Si7C (space group P-4m2, no. 115), -0.5% biaxial strain in the (001) plane
functional: CHGNet 0.3.0 (machine-learned potential)
remark: doubtful: it relaxed to a cell whose proportions differ from the given one's by over 8%
cell volume per atom: 17 Å3/atom

Ti2Hg (space group I4/mmm)
functional: r2SCAN meta-GGA
remark: without LO-TO splitting
maximum zone-center phonon frequency (no LO-TO splitting): 262 1/cm

Ba3MgO (space group Pm-3m, no. 221), +2% biaxial strain in the (001) plane, other dimensions held
functional: SevenNet-0 (machine-learned potential)
lowest q = 0 optical phonon frequency ν_opt (minus sign if imaginary): 51.22 1/cm

Sr4Br3Cl5 (space group Pm), +3.6% shear strain between [100] and [010]
functional: r2SCAN meta-GGA
avg. NN distance r_NN: 2.960 Å
d_min(Br–first shell): 3.029 Å
first-shell Br bond distance (max.): 3.149 Å

Sr2Ir2AlSi (space group P4mm, no. 99)
functional: r2SCAN meta-GGA
ΔH_f: -0.7 eV per atom

hcp Al (space group P6_3/mmc, no. 194), +2.4% shear strain between [1-100] and [0001]
functional: PET-OMAD-S (machine-learned potential)
lowest q = 0 optical phonon frequency ν_opt (minus sign if imaginary): 132.4 1/cm

HgZn3Te2S2 (space group Cm)
functional: r2SCAN+D3(BJ)
electron effective mass m*: 0.12 m_0

MgLa2Y (space group P4mm, no. 99)
functional: DFT (PBEsol)
electronic density of states near the Fermi level (within about 0.2 eV): 1.253 states/eV per atom
Fermi velocity averaged over the Fermi surface: 2.853 10⁵ m/s

CdPtSn2O6 (space group Cmmm, no. 65), -1.5% uniaxial strain along [001]
functional: MACE-MPA-0 (machine-learned potential)
cell volume per atom: 13 Å3/atom

IrNiIn4 (space group P4/mmm, no. 123)
functional: HSE06 hybrid DFT
electronic density of states near the Fermi level (within about 0.2 eV): 0.393 states/eV per atom

Zr2TaSi2 (space group P4/mbm, no. 127)
functional: DFT (PBEsol)
lowest q = 0 optical phonon frequency ν_opt (minus sign if imaginary): 98.76 1/cm
ρ_ph(300 K) in the ab plane: 13.78 μΩ-cm
e-ph resistivity at 300 K (I ∥ c): 14.13 μΩ-cm
electron-phonon coupling strength λ: 0.167
electronic mean free path ℓ at 300 K: 13.86 nm

Sr4PBiO (space group I4mm, no. 107)
functional: MACE-MPA-0+D3(BJ) (machine-learned potential)
C44: 21.03 GPa
ν_VRH: 0.256
polycrystalline longitudinal sound velocity: 3.933 km/s
polycrystalline transverse sound velocity: 2.251 km/s
Debye temperature Θ_D from the average sound velocity: 243.1 K

MgC2 (space group P4_2/mnm, no. 136)
functional: HSE06 hybrid DFT
theoretical band-gap energy: 3.7 eV

CaCu2SiS4 (space group I-42m, no. 121)
functional: PBEsol+U+D4
electron effective mass m*: 0.72 m_0

Bi4S3 (space group R-3m, no. 166), on the lattice of Bi4Se3
functional: rVV10
remark: without LO-TO splitting
maximum zone-center phonon frequency (no LO-TO splitting): 216 1/cm

ScZrP (space group P4/nmm)
functional: DFT (PBEsol)
C33: 246.9 GPa
C44: 68.92 GPa
orientationally averaged unscreened plasma frequency: 3.474 eV
ħω_p,ab: 3.832 eV
c-axis unscreened plasma energy: 2.615 eV
(ρλ)_avg over directions: 13.04 10⁻¹⁶ Ω m²